K2CdGeSe4 (I-42m); PBEsol; directional harmonic mean hole mass ⟨1/mh*⟩⁻¹ 0.879 mₑ; Voigt–Reuss–Hill shear modulus 12.24 GPa; Young's modulus (Voigt–Reuss–Hill average) 31.30 GPa; C11 40.09 GPa; C12 13.13 GPa